Computed values

r²SCAN predicts that vacancy-assisted Cr migration in W (Pm3̄n) (occupying the W lattice site, associated with a missing W atom) has a Bader charge of Cr (in the lowest state) of 0.27 e, a magnetic moment of Cr (in the lowest state) of 0 μB, a relaxation volume (in the lowest state) of -10.8 Å³ and a shortest Cr-W distance (in the lowest state) of 2.75 Å.